Simulation summary

When Tl3Cu5O4 in C2 is calculated with r²SCAN (remark: doubtful), the mh* (harmonic average over directions) is 1.006 m_0.

When a 2D form of PbSeO3 (+1.5% biaxial strain in its plane) is calculated with LDA, the mh* (harmonic average over directions) is 2.295 m_0.

When hexagonal RbVCl3 in #194 is calculated with GGA-PBE (remark: doubtful), the mh* (harmonic average over directions) is 2.407 m_0.

We ran PBE+D3 on monoclinic CaGa4O7 in #15 (+2% biaxial strain in the (001) plane, other dimensions held) (remark: doubtful) and found that its mh* (harmonic average over directions) is 1.736 m_0.

We ran LDA on ScLaO3 in C2/c and found that its mh* (harmonic average over directions) is 0.852 m_0.

We ran r2SCAN+rVV10 on triclinic ordered GeS0.25Se0.75 in #2 and found that its mh* (harmonic average over directions) is 1.077 m_0 and its total-energy difference E − E(ordered Pm) is -0.572 meV atom⁻¹.

We ran GGA-PBE on α-BiFeO3 (+0.5% biaxial strain in the (0001) plane) (remark: doubtful: the k-points may have missed a band edge, or a crossing of bands) and found that its mh* (harmonic average over directions) is 3.280 m_0.

We ran PBEsol+D3 on orthorhombic CuGaCl4 in #65 (at 6 GPa) (remark: doubtful) and found that its mh* (harmonic average over directions) is 1.835 m_0.

We ran GGA-PBEsol on orthorhombic YSc2In2N5 in #38 and found that its mh* (harmonic average over directions) is 0.327 m_0 and its total-energy difference E − E(ordered I4mm) is -0.830 meV atom⁻¹.

When ZrMoO5 in I4mm is calculated with rev-vdW-DF2 (remark: doubtful), the mh* (harmonic average over directions) is 1.549 m_0.

We ran GGA-PBEsol on rhombohedral ordered CdS0.5Se0.5 in #160 and found that its mh* (harmonic average over directions) is 0.209 m_0.

When triclinic Zn4SiGe3N8 in #1 (+1.2% uniaxial strain along [010]) is calculated with GGA-PBE, the mh* (harmonic average over directions) is 1.189 m_0, the strain-induced change in total energy is 0.981 meV atom⁻¹ and the σ (uniaxial, tension positive) is 2.216 GPa.

When rock-salt RbBr in Fm-3m is calculated with r²SCAN, the mh* (harmonic average over directions) is 1.586 m_0.

We ran rev-vdW-DF2 on Mo3WS8 in Imm2 (remark: doubtful: two programs disagree under rev-vdW-DF2) and found that its mh* (harmonic average over directions) is 0.756 m_0.

We ran GGA-PBEsol on rhombohedral NiO in #166 (-1% uniaxial strain along [11-20]) (remark: doubtful) and found that its mh* (harmonic average over directions) is 0.889 m_0. In the lab, unstrained NiO (rocksalt, Fm-3m) shows a hole mass of 6 m_e.

When trigonal SbPbPO6 in #149 is calculated with mBJ, the mh* (harmonic average over directions) is 0.730 m_0.

When t-ZrO2 (at 7.5 GPa) is calculated with PBE+SOC (remark: doubtful), the mh* (harmonic average over directions) is 1.090 m_0.

We ran PBE+D3(BJ) on trigonal ordered WS0.75Se1.25 in #156 (+2% biaxial strain in the (0001) plane, other dimensions held) and found that its mh* (harmonic average over directions) is 0.839 m_0, its strain-induced change in total energy is 11.60 meV atom⁻¹ and its average in-plane stress (tensile positive) is 4.831 GPa.

We ran revPBE+D3(BJ) on Ga4P3As in Cm and found that its mh* (harmonic average over directions) is 0.177 m_0.

We ran GGA-PBE on Ag2TaSbO6 in R-3 and found that its mh* (harmonic average over directions) is 1.946 m_0.

We ran PW91 on Pb2TeS in P-4m2 (remark: doubtful: the gap is so narrow that the bands may be inverted) and found that its mh* (harmonic average over directions) is 0.571 m_0.

We ran GGA-PBE on In2GaAlP4 in R3m (-1.2% uniaxial strain along [11-20]) and found that its mh* (harmonic average over directions) is 0.196 m_0, its strain-induced change in total energy is 1.100 meV atom⁻¹ and its σ (uniaxial, tension positive) is -1.225 GPa.

When monoclinic YLaTaNbO8 in #3 is calculated with GGA-PBEsol, the mh* (harmonic average over directions) is 2.067 m_0.

We ran r2SCAN+D3(BJ) on trigonal Sn3S2Se4 in #156 and found that its mh* (harmonic average over directions) is 0.636 m_0.